Q: What does PET-MAD-S 1.6 (machine-learned potential) give for Si-XII (remark: without LO-TO splitting)?
A: The maximum zone-center phonon frequency (no LO-TO splitting) is 478 cm^-1.
Measurements on Si (Fd-3m) find a highest zone-centre phonon of 520 cm⁻¹ (Raman scattering).

Task: estimate the GGA-PBEsol result for cubic AlSb.
Answer: lattice constant a 6.157 Å, calculated density 4.232 g/cm3, mean nearest-neighbour (NN) spacing 2.666 Å and shortest interatomic distance involving Al 2.666 Å
Experimentally, AlSb (F-43m) has a = 6.136 Å (sphalerite, 298 K) and a density of 4218 kg/m³ (298 K).